Computed values

## wurtzite zinc oxide (P6_3mc, No. 186), Ag_Zn–F_O pair, charge 0, atom: O with 3 Zn at 1.91 to 1.93 Å and 1 Ag at 2.23 Å, 2.2 Å from the defect
PBEsol ΔSCF on r2SCAN geometries results
remark: such values missed their lab check
O 1s core-level shift (CLS) referenced to the ideal bulk crystal: -0.55 eV

## hafnon (hafnium silicate), N_O–Si_Hf pair, charge -1, atom: O with 2 Si at 1.64 to 1.74 Å and 1 Hf at 2.17 Å, 1.7 Å from the defect
r2SCAN ΔSCF results
remark: such values missed their lab check
O 1s core-level shift (CLS) referenced to the ideal bulk crystal: 0.83 eV
initial-state contribution to the O 1s core-level shift relative to the perfect crystal: 0.53 eV
final-state contribution to the O 1s core-level shift relative to the perfect crystal: 0.30 eV

## hydroxylated hexagonal La2O3(0001), with 10.0 OH per nm², surface O atom (bonded to H and 2 La; 0.1 Å above the adsorbate-free surface's top heavy atom) beside the adsorbed product of the step O-Zr(NEtMe)3* + H2O → O-Zr(NEtMe)2(OH)* + HNEtMe (earlier: Zr(NEtMe)4 binds at O-H and loses NEtMe as HNEtMe), coverage 0.83 per nm²
HSE06 ΔSCF on r2SCAN+rVV10 geometries results
remark: its lab check passed, but had no case like this; one of several forms of this termination; the surface is metastable, as it has a lower form; the substrate's O line converged slowly; the product may have lower forms; a little less sure, as it converged slowly
ΔE_B(O 1s) relative to the substrate line: 2.36 eV

## Ga-Zn-O in the amorphous phase (Ga:Zn at. ratio 1:5), O atom (of a hydroxyl; neighbours Ga at 1.84 Å (which has 4 O), Zn at 2.03 Å (4 O); H at 0.987 Å; 0.99 Å from the defect) at interstitial H (charge +1; as a hydroxyl; nearest metals Zn at 2.3 Å, Zn at 2.4 Å, Zn at 2.4 Å, Ga at 2.6 Å and Zn at 3.1 Å)
r2SCAN ΔSCF results
remark: a learned potential made the glass; includes a lasting rearrangement of the glass; without the cell's charged background, about 0.2 eV higher per unit of positive charge
O 1s XPS binding energy shift vs. the mean over O atoms in the defect-free film: 1.18 eV